Ca2GdIr in #63 by SevenNet-0 (machine-learned potential) => volume 29.8 Å³ per atom
Ba2Mg6Si2Ge in #46 by DFT (PBEsol) => volume 25.3 Å³ per atom
EuCo4P3 in #123, (001)-plane biaxial strain: -1% by SevenNet-l3i5 (machine-learned potential) => volume 13.9 Å³ per atom
LaZr2Ge in #63 by MACE-MPA-0 (machine-learned potential) => volume 25.0 Å³ per atom